DFT results

With r2SCAN, we obtain for the V_{Si}^0 defect (site 5 of 6) in trigonal CSi3 (P3m1) (32-atom simulation cell, -0.5% equibiaxial strain parallel to (0001)) (remark: doubtful) a density of states within about 0.4 eV of the Fermi energy of 0.166 states/eV per atom.
With MACE-MPA-0 (machine-learned potential), we obtain for the Zr_{Nb} defect in trigonal TiNbC (P3m1) (substituted fraction x = 1/9) an energy of substitution of 0.17 eV.
Calculations on L12 PtAu3 (Pm-3m) with PET-OMAD-S (machine-learned potential) yield a bulk elastic modulus of 187 GPa.
With r²SCAN+D3(BJ), we obtain for a two-dimensional structure of monoclinic Sn3SSe5 (Cm) (4-layer) (remark: doubtful) an effective mass of electrons of 0.37 m0.
Calculations on the V_{Pd}^0 defect in shandite-type Pd3Pb2S2 (simulation box of 28 atoms) with PBEsol yield a largest host-atom relaxation distance of 0.351 Å.
Calculations on the Li_{i}^0 defect in rhombohedral MnO (R-3m) (simulation box of 28 atoms) with PBE yield a total magnetization of the cell of 0.969 μB and a highest spin moment of any atom of 4.604 μB.
Calculations on the Sn_{Ti} defect in rhombohedral VTiCN (R3m) (14.3% Sn-doped) with PBE yield a density of states within about 0.4 eV of the Fermi energy of 0.451 states/eV per atom.
Calculations on the Ti_{Si}^0 defect (site 3 of 6) in monoclinic HfZr2TiSi8 (Cm) (24 atoms per supercell, pure elements as reference) with PET-OMAD-S (machine-learned potential) yield a ΔEf of 1.15 eV.